Simulation summary

r2SCAN meta-GGA gives orthorhombic intermetallic MnAl [Pnma] a Mn 3d projected DOS at the Fermi level (states/eV per Mn atom) of 0.55 and an Al 3p projected DOS at the Fermi level (states/eV per Al atom) of 0.20.
r²SCAN+rVV10 predicts that moctezumite (UPbTe₂O₈) has a ⟨q_Bader⟩(Pb) of 1.50 e, a ⟨q_Bader⟩(U) of 3.06 e, a ⟨q_Bader⟩(Te) of 2.43 e and a ⟨q_Bader⟩(O) of -1.18 e.
r2SCAN meta-GGA predicts that SrPt3Si [C2/m] has a Sr 4d projected DOS at the Fermi level (states/eV per Sr atom) of 0.22, a Pt 5d projected DOS at the Fermi level (states/eV per Pt atom) of 0.30 and a Si 3p projected DOS at the Fermi level (states/eV per Si atom) of 0.36.
r²SCAN+rVV10 gives monoclinic PdPtS₄ (palladium platinum sulfide) [C2/m] a modulus of elasticity in shear of 23.3 GPa, a modulus of elasticity in tension of 59.6 GPa, a Poisson coefficient of 0.28, a ρ of 6.04 g/cm3, a K of 32.5 GPa and a universal anisotropy of 6.5.